{"compound": "gaseous GaBr", "system": "name: gallium monobromide", "method": "ωB97M-V//ωB97X-D3(BJ)", "Br(4p) character of the hole left by vertical ionisation [%]": 49, "Ga(4s) character of the hole left by vertical ionisation [%]": 35, "Ga(4p) character of the hole left by vertical ionisation [%]": 13, "r_rms of the orbital vacated on vertical ionisation [angstrom]": 2.0}
{"compound": "gaseous InBr3(SMe2)", "system": "name: tribromo(dimethyl sulfide)indium", "method": "ωB97M-V//ωB97X-D3(BJ)", "Br(4p) character of the hole left by vertical ionisation [%]": 96, "r_rms of the orbital vacated on vertical ionisation [angstrom]": 2.0}
{"compound": "gaseous SiClBr2", "system": "name: dibromochlorosilyl radical", "method": "ωB97M-V//ωB97X-D3(BJ)", "Br(4p) character of the hole left by vertical ionisation [%]": 31, "Si(3p) character of the hole left by vertical ionisation [%]": 30, "Si(3s) character of the hole left by vertical ionisation [%]": 23, "Cl(3p) character of the hole left by vertical ionisation [%]": 12, "weight of the vertical-ionisation hole orbital outside the span of the occupied free-atom shells [%]": 4, "r_rms of the orbital vacated on vertical ionisation [angstrom]": 2.0}
{"compound": "gaseous SnOBr", "system": "name: bromooxotin", "method": "ωB97M-V//ωB97X-D3(BJ)", "Br(4p) character of the hole left by vertical ionisation [%]": 29, "O(2p) character of the hole left by vertical ionisation [%]": 26, "Sn(5s) character of the hole left by vertical ionisation [%]": 24, "Sn(5p) character of the hole left by vertical ionisation [%]": 19, "r_rms of the orbital vacated on vertical ionisation [angstrom]": 2.1}
{"compound": "gaseous CrBr2", "system": "name: chromium dibromide", "method": "ωB97M-V//ωB97X-D3(BJ)", "remark": "spin-contaminated", "Br(4p) character of the hole left by vertical ionisation [%]": 55, "Cr(3d) character of the hole left by vertical ionisation [%]": 43, "r_rms of the orbital vacated on vertical ionisation [angstrom]": 1.9}
{"compound": "gaseous SbBr3", "system": "name: antimony tribromide", "method": "ωB97M-V//ωB97X-D3(BJ)", "Br(4p) character of the hole left by vertical ionisation [%]": 64, "Sb(5p) character of the hole left by vertical ionisation [%]": 20, "Sb(5s) character of the hole left by vertical ionisation [%]": 14, "r_rms of the orbital vacated on vertical ionisation [angstrom]": 2.3}
{"compound": "gaseous [LiBr]2", "system": "name: lithium bromide dimer", "method": "ωB97M-V//ωB97X-D3(BJ)", "Br(4p) character of the hole left by vertical ionisation [%]": 100, "r_rms of the orbital vacated on vertical ionisation [angstrom]": 2.3}
{"compound": "gaseous SiF2Br2", "system": "name: dibromodifluorosilane", "method": "ωB97M-V//ωB97X-D3(BJ)", "Br(4p) character of the hole left by vertical ionisation [%]": 98, "r_rms of the orbital vacated on vertical ionisation [angstrom]": 2.2}